Computed values

Calculations on the added Al atom (originally bonded to 5 F) carrying 1 acac (the surface has 1 F fewer) on α-AlF3(01-12) with one extra AlF3 formula unit (simulation cell with a 1.92 nm² cross-section parallel to the surface) with r²SCAN+rVV10 (remark: a state may be metastable) yield a Bader atomic charge of Al of 2.63 e, a total ligand charge by Bader partitioning of -0.80 e, an Al atom outward displacement of -0.20 Å, a bond length from the Al atom to its nearest bonded surface atom of 1.84 Å and a number of surface bonds retained by the Al atom of 4.